Simulation summary

At the transition-state theory on r2SCAN+rVV10 level, the reaction MoCl5 → MoCl4* + Cl* at a full inhibitor layer of aniline (bound by aniline → C6H6N* + H*; 1.4 per nm²) on dried amorphous SiO2, with strained, exposed Si and 1.4 free OH per nm² (1.45 nm² cell, gas at 10 Pa) (remark: not checked against measurements; one patch of a glass that a learned potential made; the product can fall back, so it assumes a further step that takes 1 s; the slab has a lower form; with estimated vibrations) shows a log10(net TOF / s⁻¹) at 250 °C, without competing reactions of -5.9, a log10(net TOF / s⁻¹) at 400 °C, without competing reactions of -7.6 and a log10(net TOF / s⁻¹) at 550 °C, without competing reactions of -8.6.